DFT results

Task: estimate the GFN1-xTB (tight binding) result for monoclinic W3NbS8 [Cm] (-3% uniaxial strain along [010]).
Answer: average volume per atom 16 Å³ per atom